Calculations on the reaction [C4H12NSi]* + Mo(PhEt)2 → [C4H12NSi]Mo(PhEt)* + PhEt (Mo(PhEt)2 = bis(ethylbenzene)molybdenum) at a full inhibitor layer of bis(dimethylamino)dimethylsilane (bound by SiMe2(NMe2)2 + H* → SiC4H12N* + C2H7N; 2.1 per nm²) on a-SiO2 (4.1 OH/nm²) (lateral cell area: 1.45 nm²) with r²SCAN+rVV10 (remark: not checked against measurements; from a constrained structure, not a true saddle; one patch of a glass that a learned potential made; the slab has a lower form) yield an apparent activation energy relative to the separated reactants of 1.16 eV and an activation barrier from the adsorbed state of 1.89 eV.
With rev-vdW-DF2//r²SCAN+rVV10, we obtain for the reaction Ru(EtCp)* + H2 → RuH* + EtCpH on amorphous HfO2 substrate (OH density 6.7/nm²) after the Ru(EtCp)2 precursor chemisorbs on O-H* and loses one ligand as EtCpH to leave O-Ru(EtCp)* (lateral cell area: 1.19 nm²) (remark: not checked against measurements; from a constrained structure, not a true saddle; one patch of a glass that a learned potential made) an apparent activation energy relative to the separated reactants of 0.90 eV.
Calculations on the reaction O-[C3H9Si]* + GaMe3 → O-GaMe2* + [C3H9Si]Me (GaMe3 = trimethylgallium) at a full inhibitor layer of (dimethylamino)trimethylsilane (bound by SiMe3(NMe2) + H* → SiC3H9* + C2H7N; 2.7 per nm²) on a-Al2O3 (7.2 OH/nm²) (lateral cell area: 1.11 nm²) with ωB97M-V//r²SCAN+rVV10 (remark: not checked against measurements; one patch of a glass that a learned potential made; the slab has a lower form) yield an apparent activation energy relative to the separated reactants of 1.11 eV, an activation barrier from the adsorbed state of 1.75 eV, a final-state energy with products adsorbed, relative to reactants at infinite separation of -0.19 eV and an E(separated products) − E(separated reactants) of 0.45 eV.
Calculations on the reaction N-H* + Ru(EtCp)2 → N-Ru(EtCp)* + EtCpH (Ru(EtCp)2 = bis(ethylcyclopentadienyl)ruthenium) at a full inhibitor layer of hexafluoroacetylacetone (enol) (bound by Hhfac + NH2* → C5HO2F6* + NH3; 1.7 per nm²) on amorphous Si3N4 with surface densities of 4.3 NH2 and 4.3 NH per nm² (lateral cell area: 1.16 nm²) with rev-vdW-DF2//r²SCAN+rVV10 (remark: not checked against measurements; its edge-sharing tetrahedra may be unusually reactive; one patch of a glass that a learned potential made; the slab has a lower form) yield an apparent activation energy relative to the separated reactants of 2.66 eV, an activation barrier from the adsorbed state of 3.23 eV, a change in transition-state energy due to the inhibitor (inhibited − uninhibited, most favorable site on each) of 1.04 eV, a final-state energy with products adsorbed, relative to reactants at infinite separation of 2.08 eV and an E(separated products) − E(separated reactants) of 3.38 eV.
With rev-vdW-DF2//r²SCAN+rVV10, we obtain for the reaction Ru(EtCp)2 → C14H17Ru* + H* (by C-H scission; Ru(EtCp)2 = bis(ethylcyclopentadienyl)ruthenium) at a full inhibitor layer of 2,2,6,6-tetramethyl-3,5-heptanedione (enol) (bound by Hthd → C11H19O2* + ½ H2; 1.9 per nm²), less one molecule per cell, on clean Ru(0001) surface (lateral cell area: 1.57 nm²) (remark: not checked against measurements; the inhibitors move aside, over an unknown barrier) an apparent activation energy relative to the separated reactants of -0.12 eV, an activation barrier from the adsorbed state of 0.82 eV, a change in transition-state energy due to the inhibitor (inhibited − uninhibited, most favorable site on each) of 1.71 eV and a final-state energy with products adsorbed, relative to reactants at infinite separation of -0.85 eV.
With r²SCAN+rVV10, we obtain for the reaction [C4H9O]* + Ru(tmm)(CO)3 → [C4H9O]Ru(tmm)(CO)2* + CO (Ru(tmm)(CO)3 = tricarbonyl(trimethylenemethane)ruthenium) at a full inhibitor layer of butanal (bound by butanal + H* → C4H9O*; 3.0 per nm²), less one molecule per cell, on hydroxylated monoclinic ZrO2(-111), with 4.5 bridging OH per nm² (1.33 nm² cell) (remark: not checked against measurements; an unconfirmed saddle) an apparent activation energy relative to the separated reactants of 1.01 eV and an activation barrier from the adsorbed state of 1.99 eV.
With rev-vdW-DF2//r²SCAN+rVV10, we obtain for the reaction MoOF4 → MoF4* + O* at a full inhibitor layer of bis(dimethylamino)dimethylsilane (bound by SiMe2(NMe2)2 → SiC4H12N* + C2H6N*; 1.3 per nm²), less one molecule per cell, on bare W(110) (1.48 nm² cell) (remark: not checked against measurements) an apparent activation energy relative to the separated reactants of -3.93 eV, a change in transition-state energy due to the inhibitor (inhibited − uninhibited, most favorable site on each) of -0.34 eV and a final-state energy with products adsorbed, relative to reactants at infinite separation of -4.69 eV.